Crystal, Space group, Method, Enthalpy of formation [eV per atom]
CoNiSi₄, "R3̄m, #166", PBEsol, -0.56